monoclinic gallium(III) oxide, As replacing Ga, Ga(oct) site, charge state 0, [defect] = 1 × 10²⁰ cm⁻³ / r²SCAN + T-matrix and Boltzmann transport (remark: this method missed its lab check; the longest shear waves are probably too slow) / mean defect scattering rate of 1 THz phonons: 0.14 ns⁻¹
rhombohedral InGaZnO4 (R3m) with Zr substituting for 11.1% of the In (1.4×10²¹ dopants per cm³), crystal with separate Ga and Zn layers, neutral dopants in a periodic supercell, undoped r2SCAN lattice parameters, without SOC / LAK on r²SCAN geometries (remark: not checked against measurements) / ΔE_VBM (doped minus undoped, host cores aligned): -0.004 eV / unfolded spectral weight of the valence band maximum: 98 % / percentage contribution of zirconium to the valence band maximum (VBM): 0.0 % / energy shift of the bottom of the conduction band on doping, with the cores of the host atoms lined up: 0.081 eV / spectral weight P_Km(k) of the conduction band edge state: 97 % / Zr character of the CBM: 0.7 %
InGaZnO4 (amorphous, low density, 4.75 g/cm³), O atom (bonded to 1 In, 1 Ga and 1 Zn at 1.87 to 2.16 Å), sample 1, generated by quenching, no defect introduced / LAK on r²SCAN geometries (remark: such values missed their lab check; a learned potential made the glass) / NQCC C_Q for ¹⁷O: -4.28 MHz
breakdown of COH already adsorbed on Si-terminated Mo3Si(110) into OH* and adsorbed C / rev-vdW-DF2 / C-O bond length in the transition state (breaking bond): 1.87 angstrom / magnitude of the imaginary vibrational wavenumber at the saddle point, slab kept rigid: 352 cm⁻¹ / Q_ads^TS (Bader, net): -1.74 e / zero-point energy correction to the forward activation energy: -0.04 eV
the reaction CH2C(CH)CH2* → CH2C(C)CH2* + H* on Al-terminated θ-CuAl2(001) / RPBE//rev-vdW-DF2 (remark: the surface itself rearranges) / barrier height from the adsorbed reactant to the transition state: 1.72 eV
aqueous cleavage of the Si-O bond of Si(OSi(OH)3)2F-OSi(OH)3 (a cluster model of SiO2) by water, pure water, 3 explicit water molecules added, via the associative pathway / PBE0-D3(BJ)/SMD//B3LYP-D4 (remark: this method missed its lab check) / Gibbs free energy of the fourth transition state (Si-O bond cleavage) relative to the separated reactants at 25 °C: 54.9 kJ mol⁻¹ / ΔG of the product complex vs. separated reactants (25 °C): 10.8 kJ mol⁻¹
gaseous Nb(NtBu)F⁻, quartet, anion of: (tert-butylimido)fluoroniobium / PBE0-D3(BJ)//ωB97X-D3(BJ) (remark: the doublet is spin-contaminated, so the true gap may differ much; a ground state's spin is unsure) / electronic energy of the doublet relative to the quartet: 0.27 eV
α-cristobalite SiO2(101) with 2.4 OSiMe3 and 2.4 OH per nm², C atom (in C4H8O; bonded to H, O and C, and to C of the surface) of reacted butanal (turned into C5H11O (with CH3 from the slab, on Si)), coverage 0.61 per nm² / PBEsol ΔSCF on r²SCAN+rVV10 geometries (remark: not checked against measurements; one of several forms of this termination; other products may be lower) / core-level C 1s binding-energy shift (relative to C bonded to H, O and C in gaseous butanal): -2.51 eV
the aqueous half-reaction [Co(C2H7NO)(H2O)4]³⁺ + e⁻ ⇌ [Co(C2H7NO)(H2O)4]²⁺, ligand, in any protonation state: ethanolamine / LC-ωPBE-D3(BJ)/SMD//B3LYP-D4 with no outer waters and a literature proton hydration energy (remark: the same calculation in ωB97M-V/SMD missed its lab check; the method's mean absolute error on like measurements is 0.44 V) / E° vs SHE: 2.16 V
wurtzite zinc(II) oxide (space group P63mc, no. 186), C replacing O, charge +1, spin 3/2, about C3v symmetry, nucleus: Zn with 4 O at 1.96 to 1.99 Å, 3.81 Å from the atom with the most spin, mean of 6 alike / DD-PBE0 on HSE06 geometries (remark: this charge is never the stable one) / spin density integrated over the atom's Voronoi cell: -0.001 electrons
fcc gold, diffusion of the W_Au-Va_Au complex, path: the lowest for long-range travel / PBEsol (remark: this method missed its lab check) / migration volume (positive if pressure raises the barrier): 3.9 Å3 / lowest slope of migration energy vs. tensile biaxial strain in the (111) plane among hop orientations: -45 meV/% / highest slope of migration energy vs. tensile biaxial strain in the (111) plane among hop orientations: -8 meV/% / minimum strain derivative of the migration barrier over orientations, uniaxial stress along [100] (tensile strain positive): -75 meV/% / maximum strain derivative of the migration barrier over orientations, uniaxial stress along [100] (tensile strain positive): 33 meV/%
VSi2 (vanadium disilicide) (space group P6222, no. 180), randomly distributed substitutional V on Si sites, defect-to-lattice-site ratio 12.2:100, corresponding to 18% of the silicon positions / PBEsol / Fermi-level DOS per atom: 0.59 states/(eV atom)
Ti in place of one Si atom 1.6 Å below the Ni/Si-terminated NiSi(010) surface, axes b < a < c / r²SCAN+rVV10 on rescaled rev-vdW-DF2 geometries (remark: the same calculation in rev-vdW-DF2 missed its lab check on pure metals) / E_sub (Ti replacing Si, solid Ti and Si as references): 0.34 eV / solute segregation energy (zero at the corresponding site 5.0 Å deep, negative where this site is more stable): -0.40 eV
Sc5Pd4Si6 (space group Immm), r2SCAN structure, axes a < b < c / r²SCAN+SOC + Boltzmann transport with a constant mean free path (remark: not checked against measurements) / orbital magnetoresistance with the field perpendicular to the current (three-axis average, field × mean free path = 100 T nm): 3.5 % / orbital magnetoresistance with the field perpendicular to the current (three-axis average, field × mean free path = 1000 T nm): 84 % / orbital contribution to the longitudinal magnetoresistance at Bλ = 100 T nm, averaged over x, y and z: 1.7 % / orbital contribution to the longitudinal magnetoresistance at Bλ = 1000 T nm, averaged over x, y and z: 32 %
amorphous In-Zn oxide (In:Zn = 1:1), In atom (bonded to 6 O at 2.11 to 2.47 Å), defect-free, quenched sample 3 / r2SCAN (remark: such values missed their lab check, which had only other elements; a learned potential made the glass) / ¹¹⁵In nuclear quadrupole coupling constant (C_Q): 103 MHz / η_Q: 0.47
unsupported 4-cation-layer (010) slab cleaved from ferroelectric o-ZrO2 (Pca21), polar axis [001], H2O-covered surfaces (2 H2O/27 Å² each) / LDA on r²SCAN+rVV10 geometries (remark: not checked against measurements; it may have no barrier to the lower form; sensitive to the arrangement of H; only metastable) / unsigned vacuum potential jump ΔV_vac between opposite faces: 0.00 eV
elementary step CH3CO* + * → CH2CO* + H* on Ir(211) / optB88-vdW//rev-vdW-DF2 (remark: not checked against measurements) / reaction energy E_rxn, non-interacting separate adsorbates: 0.10 eV
elementary step Si3H8* + * → SiH3SiH2* + SiH3* on Si-terminated TiSi2(111) in the C54 phase / rev-vdW-DF2 (remark: this method missed its lab check; an earlier saddle may be higher; it probably has a faster way to split) / barrier height from the adsorbed reactant to the transition state: 0.29 eV / transition-state energy relative to the gas-phase reactant: -0.51 eV
tBuCOOH adsorbed on bare monoclinic WO3(001), coverage 0.92 × 10¹⁴ cm⁻², molecular state / ωB97M-V//r²SCAN+rVV10 / adsorption energy, defined as E(adsorbate/surface) − E(surface) − E(free adsorbate): -1.53 eV
gaseous ZrBr3, name: zirconium tribromide / ωB97M-V//ωB97X-D3(BJ) (remark: a ground state's spin is unsure) / Zr 4d character of the excess-electron orbital in the relaxed anion: 83 % / Br 4p character of the excess-electron orbital in the relaxed anion: 11 % / added-electron orbital character not attributable to occupied free-atom shells (geometry-optimized anion): 6 % / root-mean-square orbital radius r_rms of the excess electron (relaxed anion): 1.6 angstrom
gaseous tetrakis(tert-butoxo)tin (Sn(OtBu)4), Sn atom (bonded to 4 O), free gas-phase molecule / RPBE ΔSCF on r²SCAN+rVV10 geometries (remark: its calibration, in a metal, may not carry over) / Sn 3d5/2 photoelectron peak position on a vacuum-referenced binding-energy scale calibrated with one experimental line: 491.95 eV
gas-phase dissociative electron attachment e⁻ + InMe3(PH3) → InMe3⁻ + PH3 / r²SCAN-D4//ωB97X-D3(BJ) (remark: not checked against measurements) / 0 K thermochemical limit for the reaction: -0.02 eV
MoF6 adsorbed on the Si-terminated (112) surface of tetragonal MoSi2 / detailed balance with unit sticking on RPBE//rev-vdW-DF2 (remark: the same calculation in rev-vdW-DF2 missed its lab check on binding energies) / log10 k_des (s⁻¹) at 200 °C: -4.9 / log10 k_des (s⁻¹) at 300 °C: -1.5 / log10 k_des (s⁻¹) at 400 °C: 0.8
Rh(110) / r²SCAN+rVV10 (remark: the slab's magnetism may be an artefact) / work function Φ: 4.71 eV
O diffusion away from the bulk at the Si-terminated CoSi2(111) surface, oxygen at 2.0 atoms per nm², moving from its lowest energy minimum at depths of 2.58 to 5.16 Å to its lowest at depths up to 2.58 Å / BEEF-vdW on rescaled rev-vdW-DF2 geometries (remark: not checked against measurements; the thin clean slab is slightly more stable with its upper planes slid) / overall ΔE‡ (no ZPE correction): 0.92 eV
single Ge adatom on bare Ge(100), with buckled dimers (p(2×2)) / transition-state theory on PBEsol (remark: the same calculation in r2SCAN+rVV10 missed its lab check on barriers; the prefactor is assumed, and may be tenfold off) / hop frequency per pathway in the easiest direction at 25 °C: 280000 s⁻¹ / hop frequency per pathway in the easiest direction at 100 °C: 1e+07 s⁻¹ / hop frequency per pathway in the easiest direction at 250 °C: 7e+08 s⁻¹ / hop frequency per pathway in the easiest direction at 400 °C: 7.8e+09 s⁻¹
zinc-blende InSb (space group F-43m), interstitial Ru / HSE06 (remark: a lower state may be missing; the guest may have taken a host atom's site; this method missed its lab check) / maximum stable charge state, q_max: 1 e / lowest thermodynamically stable charge state: 0.00 e
amorphous Ga-Zn oxide (Ga:Zn = 1:1), Ga atom (bonded to 5 O at 1.88 to 2.02 Å), defect-free, quenched sample 2 / r2SCAN (remark: such values missed their lab check; a learned potential made the glass; the sign means little, as η is near 1) / quadrupole interaction constant C_Q of the ⁷¹Ga nucleus: 12.6 MHz / η_Q: 0.96
In-Zn-O in the amorphous phase (In:Zn at. ratio 5:1), In atom (bonded to 5 O and 1 H; to 6 O without the defect; 1.87 Å from the defect) at an O vacancy holding two H (charge 0; as two H on metals; the missing O was bonded to 4 In and 1 Zn; nearest metals Zn at 1.7 Å, In at 2.4 Å, In at 2.6 Å, In at 2.7 Å and In at 2.7 Å) / r2SCAN (remark: such values missed their lab check, which had only other elements; a learned potential made the glass) / ¹¹⁵In nuclear quadrupole coupling constant (C_Q): 262 MHz / η_Q: 0.78
V_O–H complex near the a-Al2O3/a-InGaZn4O7 interface, 1.9 Å into the a-Al2O3 from interface 1 / HSE06 (remark: one site in one model; a lower structure may be missing; the passivant doesn't stay bonded at the defect; not checked against measurements) / binding energy of H relative to a free H atom (positive if bound), Fermi level at the VBM of amorphous InGaZn4O7: 4.90 eV / energy gain on capture of a free H atom (positive if bound), Fermi level at the centre of the a-InGaZn4O7 gap: 3.67 eV / energy required to remove the H atom to a free atom, with the Fermi level at the CBM of amorphous InGaZn4O7: 2.43 eV
ZrO2:Ce (Pca2₁, Ce on 6.25% of cation sites), single-domain (111) epitaxial film at 0% in-plane biaxial strain, single Zr30Ce2O64 SQS, 1 ∥ long axis, 3 ∥ polarization defined relative to the fluorite phase / r²SCAN+rVV10 (remark: not checked against measurements) / elastic modulus C44: 85 GPa / elastic modulus C55: 84 GPa / elastic modulus C66: 119 GPa
gas-phase dissociative ionization e⁻ + WF5(SMe) → WF4(SMe)⁺ + F + 2 e⁻ / ωB97M-V//ωB97X-D3(BJ) (remark: not checked against measurements) / 0 K thermochemical limit for the reaction: 12.60 eV